Calculated properties

| Compound | Space group | System | Method | Remark | Cleavage energy [J/m2] |
|---|---|---|---|---|---|
| HfTaSe | P4/nmm | sheet, 3 layers | rVV10 | - | 0.6 |
| BiIn₃Sb₂Te₉ | #8 | 2D form, 1L | rVV10 | - | 0.4 |
| ScGeTe4 | Cmc21 | sheet, 1 layer | r2SCAN+rVV10 | - | 0.4 |
| CaTlSCl | #160 | 2D form, 3-layer slab | rev-vdW-DF2 | - | 0.6 |
| Sb₂SSeTe | #12 | 2D form, 2-layer slab | r2SCAN+D3(BJ) | - | 0.3 |
| Hf₃Ti₂S₂Se₈ | #12 | 2D form, 1L | r2SCAN+D3(BJ) | - | 0.4 |
| Janus SnSSe | #156 | 2D form, 2-layer slab | r2SCAN+D3(BJ) | - | 0.3 |
| GaAl₃N₃Sb | #156 | 2D form, 2-layer slab | r2SCAN+rVV10 | doubtful | 0.6 |
| nickel oxide NiO₂ | #186 | 2D form, 2-layer slab | HSE06+D3 | - | 0.3 |
| ordered WSe₀.₅Te₁.₅ | #11 | 2D form, 2-layer slab | vdW-DF2 | - | 0.3 |
| SnP₂O₆F₂ | #147 | 2D form, 2-layer slab | SevenNet-l3i5+D3(BJ) (machine-learned potential) | - | 0.2 |
| Bi2Te3-type In₂Te₃ | - | 2D form, 2-layer slab | r2SCAN+D3(BJ) | - | 0.4 |
| HfTiS2Se2 | C2/m | sheet, 1 layer | r2SCAN+D3(BJ) | - | 0.4 |
| PoSbBr | P3m1 | sheet, 4 layers | PET-MAD-S 1.6+D3(BJ) (machine-learned potential) | - | 0.5 |
| lead iodide PbI₂ | #156 | 2D form, 3-layer slab | r2SCAN+rVV10 | - | 0.2 |
| Mg2MnI6 | P-31m | sheet, 2 layers | rVV10 | - | 0.3 |
| HfSTe | #10 | 2D form, 2-layer slab | r2SCAN+D3(BJ) | - | 0.4 |
| Ag2HfCl6 | P-31m | sheet, 2 layers | HSE06+D3 | - | 0.1 |
| NiSeS | R-3m | sheet, 1 layer | r2SCAN+D3(BJ) | - | 0.5 |
| As₂SSe₂ | #166 | 2D form, 1L | r2SCAN+D3(BJ) | - | 0.3 |
| tantalum nickel telluride TaNi₂Te₃ | #11 | 2D form, 1L | r2SCAN+rVV10 | - | 0.4 |
| BSe | #42 | 2D form, 4-layer slab | rVV10 | - | 0.4 |
| Nb3Se2 | I4/mmm | sheet, 1 layer | optB88-vdW | - | 0.5 |
| scandium iodide ScI₃ | #148 | 2D form, 3-layer slab | MACE-MPA-0+D3(BJ) (machine-learned potential) | - | 0.3 |
| Al2B4N5P | R3 | sheet, 2 layers | rev-vdW-DF2 | - | 0.5 |
| zirconium tin selenide ZrSnSe₄ | #12 | 2D form, 1L | r2SCAN+D3(BJ) | - | 0.3 |
| Hf₃TiS₂Se₆ | #5 | 2D form, 1L | PET-OMAD-S+D3(BJ) (machine-learned potential) | - | 0.7 |
| alpha-MgCl2 | R-3m | sheet, 1 layer | PBEsol+D3 | - | 0.2 |
| Al₂Si₂P₃Br₃ | #157 | 2D form, 1L | HSE06+D3 | - | 0.2 |
| ZnPS₃ | #2 | 2D form, 1L | rVV10 | - | 0.3 |
| CdCl2-type CoCl₂ | - | 2D form, 1L | DFT-LDA | - | 0.1 |
| Bi₂SSeI₂ | #6 | 2D form, 2-layer slab | HSE06+D3 | - | 0.2 |